First-principles data

hybrid DFT (HSE06) predicts that orthorhombic CsN3·H2O (space group Pnma, orthorhombic) has a calculated band gap of 5.51 eV.
phonons alone in r2SCAN, at 300 K gives SrRh2Ga2 (space group I4/mmm) a mean free path of electrons at 300 K in r2SCAN of 17.2 nm.
DFT (r2SCAN) predicts that triclinic BaSb2Te2S2 (space group P-1, triclinic) has a calculated least direct gap of 0.39 eV.
r2SCAN+rVV10 gives tetragonal Ba4Sb5Br2 (space group I4/mmm, tetragonal) a calculated band gap of 0.00 eV.